Simulation summary

## m-ZrO2, nitrogen atom occupying an oxygen lattice site adjacent to an yttrium atom occupying a zirconium lattice site, charge +1, spin 1/2, on the O site with 3 Zr at a mean 2.09 Å, about C1 symmetry, nucleus: Zr with 6 O at 2.07 to 2.28 Å and 1 N at 2.28 Å, 2.28 Å from the atom with the most spin
HSE06 results
remark: the isotropic part is numerically unsure by about 3 MHz; the isotropic part lacks core polarization
isotropic ⁹¹Zr hyperfine coupling a: 9.96 MHz